hybrid DFT (HSE06) run on rubidium gold selenide (RbAuSe2) (C2/m) finished: calculated Eg = 0.58 eV
hybrid DFT (HSE06) run on BaWSiN4 (I-4) finished: calculated Eg = 3.82 eV
DFT (r2SCAN) run on Ta3B4C (R-3m) finished: calculated Eg = 0.00 eV
hybrid DFT (HSE06) run on bismuth rhodium telluride (BiRhTe) (P2_13) finished: calculated Eg = 0.37 eV
DD-RSH-CAM run on MgH(BH4) (Pbcm) finished: calculated Eg = 8.58 eV
hybrid DFT (HSE06) run on LiYS2 (Cm) finished: calculated Eg = 1.81 eV
r2SCAN+U run on trirutile FeTa2O6 finished: calculated Eg = 1.98 eV
hybrid DFT (HSE06) run on Cu2SnTe3 (Cc) finished: calculated Eg = 0.44 eV